Task: estimate the PET-OMAD-S (machine-learned potential) result for In$_2$SbAlAs$_4$ (R3m).
Answer: modulus of rigidity (Hill average) 11.93 GPa, Hill Young's modulus E$_H$ 33.08 GPa, elastic stiffness coefficient c$_{11}$ 71.25 GPa, elastic stiffness coefficient c$_{12}$ 55.91 GPa, elastic stiffness coefficient c$_{13}$ 33.33 GPa and elastic stiffness coefficient c$_{33}$ 60.81 GPa

Task: estimate the r2SCAN result for zinc monoarsenide (Pbca) (at 12 GPa) (remark: without LO-TO splitting).
Answer: highest phonon wavenumber at q = 0 (without LO–TO splitting) 293 cm^-1

Q: What does MACE-MPA-0 (machine-learned potential) give for Al2PSb (P-4m2) (+2% biaxial strain in the (110) plane)?
A: The cell volume per atom is 25.2 Å³ per atom.

Q: What does r2SCAN+SOC give for Mn$_2$W (C2/m)?
A: The magnetic moment is 0.89 μB/atom.

Q: What does BEEF-vdW give for ZrPt$_3$Si$_2$ (P6/mmm) (on the lattice of ZrCo3Si2)?
A: The DOS within ~0.2 eV of E$_F$ is 0.461 states/eV per atom.

Task: estimate the BEEF-vdW result for Li$_2$MgZnBi$_2$ (P$\bar{4}$m2).
Answer: ΔH$_f$ -0.28 eV atom⁻¹

Task: estimate the HSE06 result for ordered SiSe$_{1.5}$S$_{0.5}$ (Fmm2).
Answer: ΔH$_f$ 0.27 eV atom⁻¹

Task: estimate the r2SCAN result for silver hexafluoroantimonate (R$\bar{3}$) (at 12 GPa).
Answer: static ε$_r$ 5.8